Simulation summary

DFT-PBEsol gives Ba2InO3F (P4/nmm, No. 129) ((001)-plane biaxial strain: +2%, cell clamped out of plane) an energy relative to the unstrained cell of 8.606 meV/atom and a mean in-plane stress, positive in tension of 3.847 GPa.
DFT-PBEsol predicts that Y2MoNbSi2 (P-4m2, No. 115) has a formation energy of -0.65 eV per atom.
DFT-HSE06 gives ordered CoAlSn0.5Si0.5 (Imma, No. 74) a magnetic moment of 0.21 μB per atom.
DFT-PBEsol gives HgHfBr6 (R-3, No. 148) (in the unit cell of HgHfCl6) a mean distance to the nearest neighbour of 2.572 Å and a mean distance from the Br site to its 2 nearest neighbours of 2.635 Å.